Calculated properties

Within ωB97X-D3(BJ), the oxidative addition reaction PtCl2(CO) + SiHCl3 → PtH(SiCl3)Cl2(CO) in the gas phase is found to have a Hirshfeld charge on the Pt in the first reactant of 0.41 e, a Si-H distance (reacting bond in the second reactant) of 1.47 Å, a Si-H Mayer bond order (reacting bond in the second reactant) of 0.94 and a Hirshfeld charge on the Si in the second reactant of 0.35 e.